Calculations on the etch step (*Ge)2(*GeH)GeCl + HCl(g) → (*Ge)(*GeH)GeCl2 + *GeH (HCl breaking the Ge-Ge back bond) on Ge(100)-(2×1):H with one H per dimer atom (1.28 nm² cell) with HSE06-D3(BJ)//r²SCAN+rVV10 with a ωB97M-V cluster correction (remark: not checked against measurements) yield a binding energy of the reactant to the surface (negative if bound) of -0.28 eV and a relative energy of the product (separated reactants = 0) of 0.17 eV.
With DD-PBE0 on HSE06 geometries, we obtain for the S_N–Fe_Ga center in GaN (charge +1, spin 5/2, about C3v symmetry, nucleus: S with 3 Ga at 2.26 Å and 1 Fe at 2.29 Å, part of the defect, 2.29 Å from the atom with the most spin) (remark: the isotropic part lacks core polarization) a ³³S Fermi contact hyperfine coupling of 11.9 MHz and an anisotropic ³³S hyperfine parameter b (A∥ = a + 2b) of 2.10 MHz.
Calculations on the O_N–B_N center in h-BN (P63/mmc, hexagonal) (at the measured lattice, charge 0, spin 1/2, about C1 symmetry, nucleus: B with 1 N at 1.42 Å, 1 O at 1.53 Å and 1 B at 1.55 Å, 1.55 Å from the atom with the most spin) with HSE06 (remark: in a test radical the isotropic part was over 25% off the all-electron value) yield an a_iso(¹¹B) of -9.77 MHz and an axial part b of the boron-11 hyperfine tensor (where A∥ = a + 2b) of 9.93 MHz.
With r²SCAN+rVV10 on rescaled rev-vdW-DF2 geometries, we obtain for Sc substituting for one Ni atom at a depth of 0.3 Å in Ni/Si-terminated NiSi(111) (axes b < a < c, Sc relaxes off the site) (remark: the same calculation in rev-vdW-DF2 missed its lab check on pure metals; a host atom moved far off its site; reference state: metastable, as a structure with a displaced host atom lies lower) a ΔE_seg (this site minus the equivalent site at 4.0 Å depth) of -2.29 eV.